compound, symmetry, method, shear modulus [GPa], Young's modulus [GPa]
ThPd3Be2, "P6/mmm, No. 191", DFT-r2SCAN, 68, 177